With r2SCAN+rVV10, we obtain for an N atom (in C8H19N2OW; bonded to C and W) of the adsorbed product of the step O-W(NtBu)2(NMe2)* + H2O → O-W(NtBu)2(OH)* + HNMe2 (earlier: W(NtBu)2(NMe2)2 binds at O-H and loses NMe2 as HNMe2) on amorphous InGaZnO4 with 6.9 OH per nm² (coverage 0.86 per nm²) (remark: one small patch, and a learned potential made the glass; the surface is metastable, as it has a lower form; the product may have lower forms) a r(N-C) of 1.44 Å, a r(N-W) of 1.75 Å and a perpendicular height above the outermost heavy atom of the adsorbate-free substrate of 1.7 Å.
Calculations on an N atom (in C4H12InN2; bonded to 2 C and In, and to Zn of the surface) of the adsorbed product of the step O-H* + In(NMe2)3 → O-In(NMe2)2* + HNMe2 on hydroxylated wurtzite ZnO(0001) surface with 5.6 OH per nm² in bridge sites (adsorption density 0.92 nm⁻²) with r2SCAN+rVV10 (remark: the slab has an unscreened polarization field; the product may have lower forms) yield a r(N-C) of 1.46 Å, a r(N-In) of 2.26 Å, an interatomic distance of the N-Zn bond (adsorbate to substrate) of 2.01 Å and a perpendicular height above the outermost heavy atom of the adsorbate-free substrate of 0.9 Å.
Calculations on an N atom (bonded to 2 C and Hf) of intact adsorbed Hf(NMe2)4 on adsorbate-free 4H-SiC(11-20) surface (adsorption density 0.93 nm⁻²) with r2SCAN+rVV10 (remark: partly dissociated, with a bond stretched by over 18%) yield a r(N-C) of 1.45 Å, a r(N-Hf) of 2.05 Å and a perpendicular height above the outermost heavy atom of the adsorbate-free substrate of 3.9 Å.
Calculations on an N atom (in a molecule with no bond to the surface; bonded to 2 C and Zr; one of 4 alike) of intact adsorbed Zr(NEtMe)4 on α-cristobalite SiO2(101) with OSiMe3 and OH coverages of 2.4 and 2.4 nm⁻² (adsorption density 0.61 nm⁻²) with r2SCAN+rVV10 (remark: one of several forms of this termination) yield a r(N-C) of 1.45 Å, a r(N-Zr) of 2.08 Å and a perpendicular height above the outermost heavy atom of the adsorbate-free substrate of 0.7 Å.